Computed values

PET-OMAD-S (machine-learned potential) run on AgCuCl2 [P3m1], at 4 GPa finished: cell volume per atom = 19.3 Å³ per atom
GLLB-SC run on rutile HfO₂ [P4₂/mnm], at 12 GPa finished: computed E_g (direct) = 7.090 eV; vs experiment: HfO2 (phase not stated) at ambient pressure: smallest direct gap = 5.9 eV
PET-OMat-S (machine-learned potential) run on Ge₅S₄Se [I4/mmm] (remark: without LO-TO splitting) finished: top zone-centre optical mode = 232 cm-1
PET-OMAD-S (machine-learned potential) run on Ti₂ZrHfO₈ [Pm], +2% [001] uniaxial strain, lateral dimensions fixed finished: strain energy = 3.110 meV atom⁻¹, uniaxial normal stress (compression negative) = 2.664 GPa